Simulation summary

Crystal  Symmetry  Case  observed  Theory  Remark  Result
pyrochlore Y2Ge2O7  Fd-3m  temperature: 300, grain: 20  -  r²SCAN  -  κ_L along the highest-κ direction at 300 K (r2SCAN, BTE) 7.63 W/mK; Tr(κ_L)/3 of the isotopically pure material at 300 K (BTE, r2SCAN functional) 7.66 W/mK; r2SCAN BTE 4ph share of heat-carrying phonon scattering at T = 300 K 7 %; thermal-conductivity-weighted median phonon mean free path at 300 K from r2SCAN BTE calculations 63.9 nm
ordered BaHf0.875Ti0.125O3  Amm2  -  -  r²SCAN  -  calculated E_g 3.4 eV
La2Lu3Pd2Ag2  I4mm  -  -  r²SCAN  the magnetic order is undecided  net magnetic moment μ 0.0 μ_B/atom
Ca2GaSiC6  R3m  -  -  r²SCAN  -  crystal density 2.97 g cm⁻³; E_coh 5.97 eV per atom; density of states at the Fermi level 0.20 per eV per atom
MgCd  Pmma  -  -  phonons alone in PBEsol, at 300 K  -  electron mean free path at 300 K 20.1 nm
rock-salt YSe  -  -  -  r2SCAN+rVV10, from the optical spectrum  -  Drude plasma energy ħω_p 6.53 eV
GeF3  P-1  -  -  DD-r2SCANH with spin-orbit coupling  -  DD-r²SCANH E_g(min. direct) − E_g(fundamental) 0.30 eV
KH  Fm-3m  -  formation enthalpy = -57.72 kJ/mol (298 K)  r2SCAN+rVV10  -  ΔH_f -0.3 eV per atom
Bi2S3  P-3m1  temperature: 300, bands: hse06, carriers: electrons, doping: 19  -  r2SCAN's bands fitted to HSE06's (with spin-orbit coupling)  -  HSE06+SOC band gap of the bands used 0.76 eV
CsBO2  Cmc2_1  -  CsBO2 (cubic): density = 3.7 g/cm³ (approximate)  r²SCAN  -  crystal density 3.95 g cm⁻³; decomposition energy (negative if stable) 43 meV/atom
RuOsSi2  P21  -  -  r²SCAN  -  volume 13 Å^3/atom
OsSiS  Pmn2_1  -  -  r²SCAN  -  net magnetic moment μ 0.0 μ_B/atom